DFT results

Task: estimate the GGA-PBE result for Ce3Ga5 [Cmcm, #63].
Answer: net spin moment 0.00 Bohr magnetons per atom